First-principles data

crystal & space group & system & theory & calculated band gap [eV] \\
\hline
Co$_3$Pd$_2$Si$_5$ & P4/mmm & in the Co$_3$Ni$_2$Si$_5$ lattice & LDA & 0.00 \\